Computed values

## Rh8Pd (I4/mmm), (110) surface, 11.4 Å film
HSE06 results
remark: doubtful: it includes the strain energy of another functional's geometry
surface energy γ: 2.74 J m-2

## In5YLa4(110) surface (P4/mmm), slab thickness = 8.1 Å
PBEsol results
remark: doubtful: the cell's symmetry or starting geometry may have kept it from a lower structure
surface energy γ: 0.96 J m-2

## Mg3ZnO4 (Cm), (010) surface, 4.9 Å film
r2SCAN+D3(BJ) results
surface energy γ: 1.67 J m-2

## Ru7Ta6(10-11) surface (R-3m), slab thickness = 13.1 Å
HSE06 results
remark: doubtful: it includes the strain energy of another functional's geometry
surface energy γ: 2.55 J m-2

## Bi2AuSb(10-10) surface (R-3m), slab thickness = 7.4 Å
r2SCAN results
surface energy γ: 0.35 J m-2

## SrLi2AsH(100) surface (Cmcm), slab thickness = 8.4 Å
SCAN results
remark: doubtful: it includes the strain energy of another functional's geometry
surface energy γ: 0.72 J m-2

## TlBaAs(11-20) surface (P3m1), slab thickness = 4.6 Å
PET-OMat-S (machine-learned potential) results
surface energy γ: 0.36 J m-2

## Ga4Ni3Sr3(11-20) surface (R3m), slab thickness = 15.4 Å
r2SCAN+rVV10 results
remark: doubtful: it includes the strain energy of another functional's geometry
surface energy γ: 1.22 J m-2

## In2Ni9La(100) surface (P4/mbm), slab thickness = 8.2 Å
SevenNet-0 (machine-learned potential) results
surface energy γ: 1.48 J m-2

## MoSiC2(11-20) surface (R3m), slab thickness = 9.3 Å
PET-MAD-S 1.6 (machine-learned potential) results
surface energy γ: 2.07 J m-2

## TiNbSb (I4mm), (100) surface, 7.0 Å film
r2SCAN results
surface energy γ: 1.87 J m-2

## Zn4AgBa5(110) surface (P4/mmm), slab thickness = 11.3 Å
LDA results
remark: doubtful: it includes the strain energy of another functional's geometry
surface energy γ: 0.73 J m-2